DFT results

Q: What does DFT (r2SCAN) give for Va(Sr)^× in SrAgVO4 [P21/m] (periodic cell with 28 atoms)?
A: The total spin moment ms of the cell is 0.002 μB and the maximum site-projected spin moment is 0.000 μB.